{"formula": "Cd₂MgSSe₂", "sg": "P3m1", "xc": "BEEF-vdW", "volume [A^3/atom]": 22}
{"formula": "Mg2Y3Sn", "sg": "P-3m1", "xc": "SevenNet-0 (machine-learned potential)", "volume [A^3/atom]": 27}
{"formula": "PtCo₂TiSi₅", "sg": "P3m1", "xc": "DFT-PBEsol", "volume [A^3/atom]": 14}
{"formula": "PbPd₇", "sg": "Fm3̄m", "case": "at 6 GPa", "xc": "CHGNet 0.3.0 (machine-learned potential)", "volume [A^3/atom]": 16}
{"formula": "ZrPb₂O₄", "sg": "I4/mmm", "xc": "DFT-PBEsol", "volume [A^3/atom]": 15}
{"formula": "Be₃Cd₅S₇Te", "sg": "Cm", "case": "-1% uniaxial strain parallel to [010]", "xc": "DFT-PBEsol", "volume [A^3/atom]": 21}
{"formula": "AlGaInSb₃", "sg": "Cm", "xc": "SevenNet-0 (machine-learned potential)", "volume [A^3/atom]": 32}
{"formula": "NiFe₆Ge", "sg": "P4/mmm", "xc": "DFT-PBEsol", "volume [A^3/atom]": 11}